First-principles data

crystal; space group; case; theory; remark; result
monolayer of Al2Se2Te adopting the α-In2Se3 structure, layer sequence Se–Al–Te–Al–Se from top to bottom; -; polar starting point (bottom metal in tetrahedra, top metal in octahedra), relaxed; r2SCAN+rVV10; "not checked against measurements; another form is lower than the polar one"; "Al-Se distance for Al with 4 neighbors 2.47 Å; Al-Te distance for Al with 4 neighbors 2.52 Å; Al-Se distance for Al with 6 neighbors 2.51 Å; Al-Te distance for Al with 6 neighbors 2.84 Å"
monoclinic hafnium oxide; -; complex of a N-on-O substitution and a Ca-on-Hf substitution (N_O–Ca_Hf), charge 0, spin 1/2, on the O site with 3 Hf at a mean 2.08 Å, about C1 symmetry, nucleus: Hf with 6 O at 2.05 to 2.25 Å and 1 N at 2.40 Å, 2.4 Å from the atom with the most spin; HSE06 hybrid DFT; -; "site spin magnetisation (Voronoi-cell integration) 0.004 electrons; integrated d spin density inside the atomic PAW sphere 0.002 electrons"
β-phase Si3N4(0001) with mixed surface termination, 6.0 NH2 plus 6.0 NH per nm²; -; etch step (*N)2(*NH)Si(NH2) + HF(g) + HF(g) → (*N)2(*NH)SiF + HF(g) + NH3(g) (HF replacing NH2, with a second HF as the proton's relay), 1.50 nm² surface cell; transition-state theory on HSE06-D3(BJ)//r2SCAN+rVV10; "r2SCAN+rVV10 missed its lab check on barriers; a higher saddle may lie on the way; the saddle covers only a later part of the step"; "log10(k/s⁻¹) from the adsorbed state at 25 °C -8.3; log10(k/s⁻¹) from the adsorbed state at 250 °C 0.7; log10(k/s⁻¹) from the adsorbed state at 600 °C 5.6"
a-InGaZnO (In:Ga:Zn = 3:2:1); -; O atom (bonded to 2 In, 1 Ga and 1 Zn at 1.90 to 2.21 Å), sample 3, generated by quenching, no defect introduced; r2SCAN meta-GGA; "such values missed their lab check; a learned potential made the glass"; "¹⁷O NMR quadrupolar coupling parameter C_Q 2.67 MHz; η (EFG) 0.57"
zinc-blende gallium phosphide; F-43m, #216; Re-on-Ga substitution (Re_Ga), spin-polarized, total moment 1 μB at charge state +1 and 0 μB at charge state 0; r2SCAN meta-GGA; "from an extrapolated curve; such barriers missed their lab check, and real ones can be far lower"; classical hole-capture energy barrier from the crossing of the configuration-coordinate curves, initial charge 0 0.03 eV
monoclinic zirconia; -; Fe-on-Zr substitution (Fe_Zr), spin-polarized, total moment 5 μB at charge state +1 and 4 μB at charge state 0; HSE06 hybrid DFT; "the spin is unsure; from an extrapolated curve; such values missed their lab check"; "reorganisation energy λ for q = +1, starting at the q = 0 equilibrium geometry 1.12 eV; Huang–Rhys factor in charge state +1, starting from the geometry of charge state 0 30"
a-InGaZnO (In:Ga:Zn = 2:3:1); -; "O atom (bonded to 1 In and 2 Ga; 2.86 Å from the defect) at interstitial H (charge -1; as a hydroxyl; nearest metals Zn at 2.4 Å, In at 2.5 Å, In at 2.5 Å, Ga at 2.7 Å and Ga at 2.7 Å)"; LAK on r2SCAN geometries; "such values missed their lab check; a learned potential made the glass; metals trap two of the electrons, and in HSE06 such forms are almost never as stable as charge +1"; ¹⁷O NMR quadrupolar coupling parameter C_Q 5.03 MHz
rutile germanium dioxide; -; Sc-on-Ge substitution (Sc_Ge), charge 0, spin 1/2, about Cs symmetry, nucleus: O with 3 Ge at 1.87 to 1.92 Å, 2.55 Å from the atom with the most spin, mean of 2 alike; r2SCAN on HSE06 geometries; in a test radical the isotropic part was over 25% off the all-electron value; "¹⁷O isotropic hyperfine coupling constant -4.41 MHz; anisotropic ¹⁷O hyperfine coupling constant b (A∥ = a + 2b) -7.37 MHz"
hexagonal lanthanum oxide; P-3m1, #164; Hf-on-La substitution (Hf_La), μ_tot(q = 0) = 1 μB, μ_tot(q = -1) = 0 μB, q = 0 in a metastable atomic configuration; r2SCAN meta-GGA; "one charge is never the lowest (negative U); from an extrapolated curve; such values missed their lab check"; "reorganisation energy λ for q = -1, starting at the q = 0 equilibrium geometry 0.52 eV; Huang–Rhys factor in charge state -1, starting from the geometry of charge state 0 14"
bilayer of GaSe-type GaInS2 (S-In-Ga-S from the bottom) on SnS2 in AbC BaaB stacking; -; sites labeled bottom to top, uppercase for anions and lowercase for cations, strained to the same lattice parameter; rev-vdW-DF2; not checked against measurements; "energy relative to AbC AccA stacking 7.33 meV per unit cell; perpendicular distance between facing atomic planes of neighbouring layers 3.004 Å; out-of-plane potential difference (top minus bottom, in vacuum) 364.8 mV; interlayer shear frequency ωS in the rigid-layer model 16.0 1/cm; rigid-layer breathing mode frequency 29.6 1/cm"
alpha-quartz SiO2; P3221; Ga on Si's site next to Ga on Si's site, charge -1, spin 1/2, about C1 symmetry, nucleus: Ga with 4 O at 1.78 to 1.90 Å, part of the defect, 1.9 Å from the atom with the most spin; PBEsol on HSE06 geometries; the isotropic part lacks core polarization; "A_iso(⁶⁹Ga) -83.6 MHz; dipolar hyperfine coupling T(⁶⁹Ga) (A∥ = A_iso + 2T) 1.91 MHz"
attack by H2PO4⁻(aq) on the SiON model cluster Si(NH2)(OH)2-OSiH3 with rupture of the Si–O bond; -; microsolvated by 3 extra waters, 1 mol/L etchant, associative route; ωB97M-V/C-PCM//B3LYP-D4; "this method missed its lab check; the change with temperature is unreliable; probably overstates the barrier, as another protonated group would leave first"; "decadic logarithm of the Eyring–Polanyi rate per bond in s⁻¹ at 80 °C with etchant at 1 mol dm⁻³ 1.2; decadic logarithm of the Eyring–Polanyi rate per bond in s⁻¹ at 160 °C with etchant at 1 mol dm⁻³ 3.3"
cubic carbon (C); Fd-3m, #227; substitutional Cd impurity (Cd_C), charge 0, spin 1, about C3v symmetry, nucleus: C with 4 C at 1.50 to 1.57 Å, 1.5 Å from the atom with the most spin, mean of 6 alike; PBEsol on HSE06 geometries; -; "¹³C Fermi contact term a -4.94 MHz; ¹³C anisotropic hyperfine parameter b (A∥ = a + 2b) 1.01 MHz; site spin magnetisation (Voronoi-cell integration) 0.015 electrons"
am-Ta2O5 with a surface OH concentration of 4.7 per nm²; -; "surface O atom (bonded to 2 Ta, and to Si of the adsorbate; 1.8 Å below the adsorbate-free surface's top heavy atom) beside reacted SiMe3Cl (split into C3H9Si (on O) and Cl (with no bond to the surface)), surface coverage 0.79 nm⁻²"; r2SCAN ΔSCF on r2SCAN+rVV10 geometries; "its lab check passed, but had no case like this; one small patch, and a learned potential made the glass; the surface is metastable, as it has a lower form; other products may be lower"; "O 1s core-level binding energy (CLBE, from the surface's pre-adsorption vacuum level, aligned to one measured peak) 535.70 eV; O 1s relative binding energy (substrate line set to zero) 0.47 eV; O 1s CLS in the initial-state approximation, relative to the substrate peak -0.04 eV; final-state (screening) contribution to the O 1s binding energy shift from the substrate line 0.51 eV"
amorphous InGaZnO4 with 6.9 OH per nm²; -; adsorbed product of the step O-H* + O-ZrCl3* → (O)2ZrCl2* + HCl (earlier: ZrCl4 binds at O-H and loses Cl as HCl), coverage 0.86 per nm²; r2SCAN on r2SCAN+rVV10 geometries; "one small patch, and a learned potential made the glass; the surface is metastable, as it has a lower form; the product may have lower forms"; adsorption-induced vacuum level shift ΔE_vac (relative to the surface without adsorbate) 1.43 eV
an O vacancy near the interface of orthorhombic HfO2(100) on amorphous SiO2; -; 1.9 Å into the amorphous SiO2 from interface 1, total charge 0, reaction: Si-Si + H2O → Si-OH + H-Si; r2SCAN+rVV10; "one path at one site in one model; the bonds that change differ from those named; not checked against measurements"; "initial-state energy relative to the isolated neutral site and gas-phase H2O -1.05 eV; ETS relative to neutral site + H2O(g) 1.16 eV; formation energy of the final state from the neutral site and gas-phase H2O -0.54 eV"